First-principles data

When a Ga atom (with a share of the trapped electrons; neighbours O at 1.82, 1.88 and 1.90 Å; nearest metal Zn at 2.59 Å; 1.62 Å from the defect) at an O vacancy (charge 0; the missing O was bonded to 2 Ga and 1 Zn; nearest metals Zn at 1.3 Å, Ga at 1.6 Å, Ga at 1.7 Å, Ga at 3.5 Å and In at 3.8 Å) in low-density a-InGaZnO4 (ρ = 4.75 g/cm³) is calculated with LAK on r2SCAN geometries (remark: such values missed their lab check; a learned potential made the glass), the ⁷¹Ga quadrupolar coupling constant C_Q is -11.4 MHz and the quadrupole asymmetry parameter η is 0.58.
We ran r2SCAN-D4//ωB97X-D3(BJ) on the gas-phase dissociative electron attachment e⁻ + SiH3(OMe) → SiH3 + OCH3⁻ (remark: not checked against measurements) and found that its reaction threshold energy from thermochemistry at 0 K is 2.95 eV.